DFT results

Compound, Space group, System, Functional, Lattice constant a [Å], Lattice parameter c [Å], avg. dopant–NN distance (6 neighbors) [Å], Relative change in volume per atom [%]
corundum-type In2O3, R-3c, "Ge substituting for In, 25% Ge", r²SCAN, 5.445, 14.41, 1.971, -3.877